Simulation summary

- Y2AuAl in P4/mmm, tetragonal: DFT-r2SCAN DOS(E_F) 0.64 per eV per atom
- C20H14N2 in P-1, triclinic: r²SCAN+rVV10 C45 3.5 GPa, C46 8.2 GPa, C56 8.4 GPa